r2SCAN, from the Fermi surface gives Ti3Fe4Zn in Im-3m a directionally averaged Drude plasma energy of 4.29 eV.